Calculated properties

PBE run on 3C-silicon carbide, -3% biaxial strain parallel to (001) finished: strain energy = 26.75 meV atom⁻¹, average in-plane normal stress (+ tensile, − compressive) = -14.19 GPa
PBE run on tetragonal As₂In₅P₃ (space group I-4m2, tetragonal), -0.5% strain applied along the [100] axis finished: strain energy = 0.166 meV atom⁻¹, σ_uniaxial (tensile > 0) = -0.380 GPa